DFT results

We ran HSE06 on fluorine substituting for oxygen in amorphous In₂O₃ (at an O site originally bonded to In at 2.12 Å, In at 2.13 Å, In at 2.26 Å, In at 2.36 Å) (remark: a learned potential made the glass; not checked against measurements; one site in one model) and found that its transition level ε(−/+) measured down from the CBM is -1.85 eV.

When a C atom (in C11H24N3Zr; bonded to 3 H and N; C-N 1.44 Å; one of 2 alike) of reacted ZrCp(NMe2)3 (turned into C11H24N3Zr (with H from the slab, on O)) on amorphous SiO₂ with 4.1 OH groups/nm² (coverage 0.69 per nm²) is calculated with r2SCAN on r2SCAN+rVV10 geometries (remark: one small patch, and a learned potential made the glass; the surface is metastable, as it has a lower form; other products may be lower), the ground-state partial charge on C from Bader analysis is 0.43 e, the Bader charge on C in the core-hole state, including the charge of the hole is -0.71 e, the Bader electrons gained by the adsorbate upon core-hole creation (overestimates the charge transfer) is 0.06 and the range (max − min) of C 1s shifts over like atoms in the initial-state approximation is 0.08 eV.

When Rh_Zr in monoclinic zirconia [P2₁/c] (net spin 3 μB at charge +2 and 2 μB at charge +1) is calculated with DD-r2SCAN (remark: the same atoms are lower as another defect; such values missed their lab check), the vertical transition energy for radiative electron capture, initial charge state +2 is 3.97 eV.

We ran r2SCAN-D4//ωB97X-D3(BJ) on the electron-induced ion-pair dissociation of gaseous InH₂(NH₃) into NH₃⁺ and InH₂⁻ (remark: not checked against measurements) and found that its thermodynamic threshold energy at 0 K is 9.25 eV.

We ran HSE06 on r2SCAN geometries on an In atom (neighbours O at 2.08, 2.09, 2.10, 2.18 and 2.31 Å; nearest metal Ga at 3.04 Å; 2.56 Å from the defect) at an O vacancy (charge +1; the missing O was bonded to 1 In, 1 Ga and 1 Zn; nearest metals Zn at 1.7 Å, Ga at 1.9 Å, In at 2.6 Å, Ga at 3.0 Å and Ga at 3.0 Å) in amorphous In-Ga-Zn-O (In:Ga:Zn = 1:3:2) (remark: a learned potential made the glass; this form is never the stable one in HSE06) and found that its integrated s spin density within the atom's PAW sphere is 0.002 electrons, its p-projected spin density integrated over the atomic PAW sphere is 0.001 electrons and its d-orbital spin population in the atom's PAW sphere is 0.000 electrons.

We ran PBEsol on polar orthorhombic (Pca21) HfO2 with Y on 6.25% of the cation sites and compensating vacancies on 1.56% of the O sites, with the dopants filling adjacent cation planes in turn, normal to the polar phase's b axis (stress-free, Hf30Y2O63 cell, uniform polarization reversal through the tetragonal structure) (remark: the same calculation in r2SCAN+rVV10 missed its lab check; real films switch at far lower fields) and found that its intrinsic Ec from the steepest slope of the path (forward) is 15.2 MV/cm and its intrinsic coercive field from the maximum slope of the switching path, backward is 12.4 MV/cm.

When a Zn atom (bonded to 4 O; 2.37 Å from the defect) at interstitial H (charge +1; as a hydroxyl; nearest metals Zn at 2.4 Å, Zn at 2.4 Å, Zn at 2.5 Å, Zn at 2.7 Å and Zn at 2.8 Å) in amorphous In-Ga-Zn-O (In:Ga:Zn = 1:1:4) is calculated with r2SCAN (remark: such values missed their lab check; a learned potential made the glass), the ⁶⁷Zn C_Q is -27.4 MHz and the electric-field-gradient (EFG) asymmetry η is 0.09.

We ran PBEsol on perovskite BaTiO3 with 1 Zr for Ti in 8 formula units (stress-free, space group R3m, pseudocubic axes a ≤ b ≤ c) (remark: not checked against measurements) and found that its a-axis lattice constant is 4.018 Å, its lattice parameter b is 4.018 Å, its c-axis length is 4.018 Å, its volume per formula unit is 64.88 Å3, its mean bridging-anion bond angle between neighbouring octahedra is 172.6 ° and its largest cell-angle deviation Δθ_max from 90° is 0.1 °.

We ran ωB97M-V//ωB97X-D3(BJ) on the protolytic elimination of CH₄ from In(CH₃)₃ + N₂H₄ to form In(NH₂NH)(CH₃)₂ in the gas phase (remark: this method missed its lab check on activation energies) and found that its ΔH‡ (298 K, singlet path, vs. separated reactants) is 68.7 kJ/mol.

When the reaction CH3* → CH3(g) (desorption of a radical) at a surface As atom on β2 phase of the otherwise clean GaAs(001)-(2×4) surface (a neighbouring As bears nothing, the dimer is a top one, 2.55 nm² cell) is calculated with RPBE//r2SCAN+rVV10 (remark: not checked against measurements), the energy change on desorption is 1.13 eV.

We ran ωB97M-V/SMD//B3LYP-D4 on the fourth transition state in the aqueous cleavage of the Hf-O bond of Hf(OH)3-OZr(OH)3 (a cluster model of doped or mixed HfO2) by HF2⁻ (3 further explicit waters, etchant at 1 mol/L, a path on which the metal first binds the new group; at this point: Hf-O breaks) and found that its Wiberg bond index of the Hf–O bond to the leaving group is 0.06, its partial charge on the central Hf from IAO population analysis is 1.83 e and its IAO partial charge of the leaving oxygen atom is -0.88 e.

When the gas-phase dissociative ionization e⁻ + InMe2(NC4H8) → InMe(NC4H8)⁺ + CH3 + 2 e⁻ (ligand: pyrrolidino) is calculated with ωB97M-V//ωB97X-D3(BJ) (remark: not checked against measurements), the thermodynamic threshold energy at 0 K is 8.79 eV.

We ran ωB97M-V//r2SCAN+rVV10 on PCl3 adsorbed on Si(110) covered by a monolayer of hydrogen (one atom bound to each uppermost Si) (1.25 nm² cell) (remark: not checked against measurements) and found that its molecular E_ads, negative for exothermic adsorption is -0.36 eV.

We ran r2SCAN+rVV10 on a C atom (in CH3Al; bonded to 3 H and Al) of reacted AlHMe2 (split into CH3Al (on Co and Si), H (on Co and Si) and CH3 (on Si)) on bare CoSi2(111), ending in a Si-Co-Si trilayer (coverage 0.91 per nm²) (remark: other products may be lower) and found that its bonded C–H distance is 1.09 Å, its bonded C–Al distance is 1.95 Å and its height along the surface normal, measured from the adsorbate-free slab's topmost heavy atom is 3.1 Å.

We ran r2SCAN-D4//PBE0-D3(BJ) on the gas-phase reaction Pt(CO)3(NMe3) → Pt(CO)2(NMe3) + CO (remark: not checked against measurements) and found that its bond dissociation enthalpy at 298 K is 87.1 kJ/mol.

When RuO4 adsorbed on a full inhibitor layer of trimethoxy(propyl)silane (bound by Si(nPr)(OMe)3 → SiC6H15O3* + ½ H2; 1.9 per nm²) on bare Ru(0001) (1.57 nm² cell) is calculated with rev-vdW-DF2//r2SCAN+rVV10 (remark: not checked against measurements; its electronic state is in doubt), the molecular E_ads, negative for exothermic adsorption is -3.07 eV.